Calculations on Y$_{3}$In$_{3}$SeS$_{5}$ (#8) with DFT-r2SCAN yield a static refractive index n(0) averaged over directions of 2.678.
Calculations on MnFe$_{3}$B$_{4}$ (#25) with DFT-PBEsol yield a density of states within about 0.4 eV of the Fermi energy of 0.696 states/eV per atom, a spin polarization near the Fermi level of -35.71 % and a maximum local spin moment of 1.562 μB.
Calculations on Nb$_{2}$Au (#129) with optPBE-vdW yield a density of states within about 0.4 eV of the Fermi energy of 0.848 states/eV per atom.
Calculations on the (100) surface of UOS (P4/nmm) (3.7 Å film) with PBEsol+SOC (remark: doubtful: differences from other cells or methods may come from unequal k-meshes, smearings or other settings) yield a magnetic moment of 0.56 μ_B/atom.
Calculations on Y-site Sc (Sc$_\text{Y}$) in thortveitite-type Y$_{2}$Si$_{2}$O$_{7}$ (1 in 6) with PET-OMat-S (machine-learned potential) yield a substitution energy E$_{sub}$ of 0.48 eV.
With TM, we obtain for HfZr$_{3}$NbN$_{5}$ (#107) a density of states within about 0.4 eV of the Fermi energy of 0.358 states/eV per atom.
With DFT-PBEsol, we obtain for TiVO$_{4}$ (#11) a volume per atom of 15.9 Å^3/atom.
With DFT-r2SCAN, we obtain for Hf$_{4}$PdCu (#123) a density of states within about 0.2 eV of the Fermi energy of 0.630 states/eV per atom.